TiCoRuAl [F-43m] by PBEsol => volume 12.8 Å³/atom
LuHfTaO3 [P-6] by r2SCAN => bulk modulus 217 GPa
La₆TiRu₂N₉ [Immm, no. 71], (001)-oriented surface by r2SCAN => surface energy 1.00 J/m2
KSr₂V₄Si₂N₁₁ [P4bm, no. 100] by r2SCAN => density 3.76 g/cm³, energy above competing phases 56 meV/atom, cohesive energy 5.38 eV/atom
CeHf₂O₆ [P3̄1m, no. 162] by r2SCAN => shear modulus 69 GPa, Young's modulus 183 GPa
Os2Al3 [I4/mmm] by phonons alone in r²SCAN, at 300 K => mean free path of electrons at 300 K 12.6 nm
Sr₂Tl [P6̄2m, no. 189], (213̄0)-oriented surface by r2SCAN (remark: perhaps lowered by a distortion) => surface energy 0.49 J/m2
Sr₄Ta₃VO₁₂ [I4₁/a, no. 88] by r2SCAN => bulk modulus 170 GPa
CuBS2 [Pca21], wavelength: 355, thickness: 2000, diameter: 80, bias: 5, gap: HSE06, bands: semilocal by AMSET (on r²SCAN's bands) => mobility of electrons in the photodiode 436.2 cm²/(V s), mobility of holes in the photodiode 185.9 cm²/(V s)
BaNiO3-type BaZrSe₃, (101̄0)-oriented surface by r²SCAN+rVV10 => surface energy 0.34 J/m2
YInSe2 [R-3m] by r²SCAN+rVV10 => volume 28.0 Å³/atom
MoRhSi₂ [P2₁, no. 4] by r2SCAN => computed band gap 0.00 eV